Calculations on NiAlPSe (R3m) with HSE06 (remark: doubtful: it relaxed to a cell whose proportions differ from the given one's by over 8%) yield a calculated E_gap of 0.0 eV. Calculations on InAl3AsPSb2 (Cm) with PBEsol+SOC yield a calculated E_gap of 0.4 eV. With r2SCAN, we obtain for Ag2ZnSiSe3S (P1) a calculated E_gap of 1.6 eV. With HSE12s, we obtain for PbSnSeTe (Amm2) (+2% biaxial strain in the (010) plane, other dimensions held) a calculated E_gap of 0.4 eV. With GW (G0W0@HSE06), we obtain for InAlGa2O6 (Cm) a calculated E_gap of 5.0 eV. With DD-r²SCANH, we obtain for MgTiRhGa (F-43m) a calculated E_gap of 1.1 eV. Calculations on NbPt6Sn (P4/mmm) with HSEsol+SOC yield a calculated E_gap of 0.0 eV. With r²SCAN+rVV10, we obtain for gamma-GeTe (+1% biaxial strain in the (001) plane) a calculated E_gap of 0.5 eV. In the lab, unstrained GeTe (amorphous) shows an optical gap of 0.7 eV (298 K, Tauc gap). With HSE06, we obtain for CsPtH2 (Cmcm) (on the lattice of FrPtH2) a calculated E_gap of 0.0 eV. With PBEsol, we obtain for high-pressure clinoenstatite (MgSiO3) (C2/c) (-2.25% biaxial strain in the (001) plane) a calculated E_gap of 4.6 eV. In experiments on unstrained MgSiO3 (enstatite, Pbca), the band gap is 8.8 eV (300 K, normal-incidence specular reflectance). With optPBE-vdW, we obtain for Sr2CN2F2 (P-3m1) (+0.5% uniaxial strain along [1-100]) a calculated E_gap of 3.6 eV. With r2SCAN, we obtain for Zr2InB2 (Cmmm) a calculated E_gap of 0.0 eV. Calculations on Ga5BP6 (Pmm2) with WC yield a calculated E_gap of 0.9 eV. Calculations on MgYScHfO6 (R3) (-3.6% biaxial strain in the (0001) plane, other dimensions held) with DD-r²SCANH yield a calculated E_gap of 7.6 eV. Calculations on Zn2Hg2STe3 (R3m) with HSE06 yield a calculated E_gap of 0.2 eV. With GW (G0W0@HSE06), we obtain for Sc2InAlGa2N6 (Pm) a calculated E_gap of 2.5 eV.